Simulation summary

formula & space group & case & theory & result & measured \\
\hline
LaNiCuSn2 & P4/nmm & - & r2SCAN meta-GGA & calculated density 7.96 g/cm3; ΔE vs. competing phases -6 meV atom⁻¹; cohesion energy 4.36 eV/atom; DOS(EF) 0.42 per eV per atom & - \\
monoclinic Mg₂HgZn₂Se₅ & C2 & temperature: 900, bands: hse06, carriers: electrons, doping: 19 & strained cells' stresses (r2SCAN+rVV10) & input longitudinal modulus for the AMSET calculation 84 GPa & - \\
tetragonal CuAl₂Se₄ & I4̄ & - & r2SCAN+rVV10 & maximum local magnetic moment 0.28 Bohr magnetons; net magnetization 0.07 T; absolute DOS spin polarization at EF 65 %; ferromagnetic stabilization energy relative to the lowest competing magnetic order 11 meV per magnetic atom & - \\
Ni11NbO8(BO3)4 & Pmc21 & - & r2SCAN+U & enthalpy of formation -1.81 eV/atom & - \\
Ba2In2Sb3 & C2/m & - & r2SCAN meta-GGA & signed spin polarisation of the current (majority +, minority −) 0.00 %; minimum plasma energy ħω_p over all directions 0.67 eV; highest Drude plasma frequency along any direction 1.95 eV; ρ0λ 101.6 10⁻¹⁶ Ω m²; ρλ along the best axis 60.6 10⁻¹⁶ Ω m²; ρ0λ along the worst transport axis 379.2 10⁻¹⁶ Ω m² & - \\
orthorhombic Cu₂PSe₃ & Imm2 & - & r2SCAN, from the Fermi surface & mean plasma frequency 2.88 eV & - \\
Mn2TeO6 & P42/mnm & - & r2SCAN meta-GGA & bulk elastic modulus 178 GPa & - \\
trigonal DyTiSbO₆ & P312 & - & r2SCAN+rVV10 & calculated density 6.38 g/cm3; ΔE vs. competing phases 30 meV atom⁻¹ & - \\
orthorhombic La₂AlTe & Cmcm & - & r2SCAN meta-GGA & calculated density 5.53 g/cm3; ΔE vs. competing phases 26 meV atom⁻¹; cohesion energy 4.56 eV/atom; DOS(EF) 0.54 per eV per atom & - \\
HoCd3Pb & Cmmm & - & r2SCAN meta-GGA & V/N 23.8 A^3/atom & - \\
tetragonal Ba₃In₂O₆ & I4/mmm & element: O & r2SCAN, harmonic & RMS displacement of O along one axis at 298 K (r2SCAN) 0.117 Å & - \\
tetragonal Y₅AlS₄ & I4/m & - & phonons alone in r2SCAN, at 300 K & electron λ_mfp (300 K, r2SCAN, any SOC correction applied) 8.6 nm; ρph(300 K) from r2SCAN with any SOC correction 27.59 uOhm cm & - \\
Pt3Te2 & R32 & - & r2SCAN, from the optical spectrum & Drude plasma frequency 3.77 eV & - \\
monoclinic BiS₂ & C2/m & scheme: MBD-FI, parts: layers & HSE06 without dispersion (on r2SCAN+D4's structures) & exfoliation energy per unit area from dispersion-uncorrected HSE06 5.7 meV Å⁻² & - \\
orthorhombic Si₂(CN₂)N₂ & Aea2 & - & r2SCAN meta-GGA & optical dielectric constant calculated with r2SCAN 3.34 & - \\
orthorhombic CaHfO3 & Pnma & - & r2SCAN, Reuss's bound at 300 K & bulk modulus (Reuss bound) at 300 K calculated with r²SCAN 163.6 GPa & - \\
dolomite CaMg(CO₃)₂ & - & - & r2SCAN+rVV10 & rigidity modulus 49 GPa; Young's modulus 127 GPa & shear modulus = 45 GPa (dolomite, isotropic polycrystalline average), Young's modulus = 116.6 GPa (dolomite) \\
cubic Fe₇PtN₂ & Fm3̄m & - & r2SCAN meta-GGA & enthalpy of formation -0.14 eV/atom & - \\
tetragonal Al₂BiP & I4̄2d & - & HSE06+D3 & calculated energy gap 1.41 eV & - \\
SrPbGeO4 & P212121 & (010) surface & r2SCAN meta-GGA & E_vac − E_VBM 6.19 eV & - \\
tetragonal LiMgBN₂ & I4̄m2 & gap: own, wavelength: 589, thickness: 500 & r2SCAN meta-GGA & calculated offset of the absorption edge above Eg 1.05 eV; calculated Kane energy at the minimum direct band gap 0.02 eV; real part of the complex refractive index at 589 nm 1.77; optical anisotropy Δn (589 nm) 0.262 & - \\
monoclinic BeGeSbP & Cc & - & r2SCAN meta-GGA & enthalpy of formation -0.13 eV/atom & - \\
tetragonal V₆AlGe(001) surface & P4/mmm & - & r2SCAN meta-GGA & surface energy 2.16 J m-2 & - \\
rhombohedral CrMoF₆(011̄2) surface & R3̄ & - & r2SCAN+U & surface energy 0.94 J m-2 & - \\